amorphous indium gallium zinc oxide (In:Ga:Zn = 1:3:2 in atomic ratio) with interstitial hydrogen, 168-atom sample no. 6, Fermi level at the conduction band minimum, against ½H2
functional: DD-PBE0
remark: a learned potential made the glass; not checked against measurements
E_form at the most stable site (q = -1, hydride only for q = -1): -0.05 eV

H at an interstitial site in amorphous In-Sn oxide (In:Sn = 5:1 at. ratio), 155-atom sample no. 3, Fermi level at the conduction band minimum, against ½H2
functional: DD-PBE0
remark: a learned potential made the glass; not checked against measurements; includes a lasting rearrangement of the glass
formation energy of the charge -1 defect at its most stable site as an OH group with two electrons trapped alongside: -0.30 eV

amorphous indium silicon zinc oxide (In:Si:Zn = 3:1:2 in atomic ratio) with interstitial hydrogen, 145-atom sample no. 1, Fermi level at the conduction band minimum, against ½H2
functional: r²SCAN
remark: a learned potential made the glass; not checked against measurements; includes a lasting rearrangement of the glass
formation energy of the charge -1 defect at its most stable site as an OH group with two electrons trapped alongside: 0.68 eV

interstitial H in amorphous In-W oxide (In:W = 5:1), 165-atom sample no. 2, Fermi level at the conduction band minimum, against ½H2
functional: HSE
remark: a learned potential made the glass; not checked against measurements
formation energy of the energetically most favourable site, charge +1: -1.08 eV
E_form at the most stable site (q = -1, hydride only for q = -1): 0.39 eV

H at an interstitial site in amorphous In-Si oxide (In:Si = 5:1 at. ratio), 155-atom sample no. 6, Fermi level at the conduction band minimum, against ½H2
functional: HISS
remark: a learned potential made the glass; not checked against measurements; includes a lasting rearrangement of the glass
formation energy of the charge -1 defect at its most stable site as an OH group with two electrons trapped alongside: -0.78 eV

amorphous indium tungsten zinc oxide (In:W:Zn = 3:1:2 in atomic ratio) with interstitial hydrogen, 155-atom sample no. 3, Fermi level at the conduction band minimum, against ½H2
functional: r²SCAN
remark: a learned potential made the glass; not checked against measurements
formation energy of the energetically most favourable site, charge +1: -0.97 eV
E_form at the most stable site (q = -1, hydride only for q = -1): 0.33 eV

interstitial H in amorphous Sn-Zn oxide (Sn:Zn = 1:2), 154-atom sample no. 1, Fermi level at the conduction band minimum, against ½H2
functional: DD-PBE0
remark: a learned potential made the glass; not checked against measurements
formation energy of the energetically most favourable site, charge +1: -0.83 eV
E_form at the most stable site (q = -1, hydride only for q = -1): 0.02 eV

interstitial H in amorphous In-Mg oxide (In:Mg = 5:1), mean over samples, Fermi level at the conduction band minimum, against ½H2
functional: DD-PBE0
remark: a learned potential made the glass; not checked against measurements
formation energy of the energetically most favourable site, charge +1: -1.14 eV
E_form at the most stable site (q = -1, hydride only for q = -1): 0.80 eV

interstitial H in amorphous In-Ga-Zn oxide (In:Ga:Zn = 1:1:4), 156-atom sample no. 1, Fermi level at the conduction band minimum, against ½H2
functional: DD-PBE0
remark: a learned potential made the glass; not checked against measurements
E_form at the most stable site (q = -1, hydride only for q = -1): 0.39 eV

amorphous indium tin zinc oxide (In:Sn:Zn = 1:1:1 in atomic ratio) with interstitial hydrogen, 150-atom sample no. 3, Fermi level at the conduction band minimum, against ½H2
functional: HSE06 (relaxed in HSE06)
remark: a learned potential made the glass; not checked against measurements
formation energy of the energetically most favourable site, charge +1: -1.23 eV
E_form at the most stable site (q = -1, hydride only for q = -1): 0.94 eV

interstitial H atom in amorphous InGaSnZnO of composition In:Ga:Sn:Zn = 2:1:1:2, mean over samples, Fermi level at the conduction band minimum, against ½H2
functional: DD-PBE0
remark: a learned potential made the glass; not checked against measurements
formation energy of the energetically most favourable site, charge +1: -0.91 eV
E_form at the most stable site (q = -1, hydride only for q = -1): 0.64 eV

interstitial H in amorphous In-Ti oxide (In:Ti = 5:1), 155-atom sample no. 3, Fermi level at the conduction band minimum, against ½H2
functional: HISS
remark: a learned potential made the glass; not checked against measurements
formation energy of the energetically most favourable site, charge +1: -0.76 eV
E_form at the most stable site (q = -1, hydride only for q = -1): 0.44 eV
formation energy of the charge -1 defect at its most stable site as an OH group with two electrons trapped alongside: -0.28 eV

V_O in a-In-Ga-Zn-O (In:Ga:Zn = 3:1:1), 168-atom sample no. 7, Fermi level at the conduction band minimum, against ½O2
functional: HSE
remark: a learned potential made the glass; not checked against measurements
formation energy of the energetically most favourable site, charge +2: 1.29 eV

amorphous indium gallium zinc oxide (In:Ga:Zn = 3:2:1 in atomic ratio) with interstitial hydrogen, 174-atom sample no. 4, Fermi level at the conduction band minimum, against ½H2
functional: DD-PBE0
remark: a learned potential made the glass; not checked against measurements
formation energy of the charge -1 defect at its most stable site as an OH group with two electrons trapped alongside: -0.14 eV

an O vacancy in amorphous In-Ga-Zn oxide (In:Ga:Zn = 2:3:1), 174-atom sample no. 4, Fermi level at the conduction band minimum, against ½O2
functional: HISS
remark: a learned potential made the glass; not checked against measurements
formation energy of the energetically most favourable site, charge +2: 3.10 eV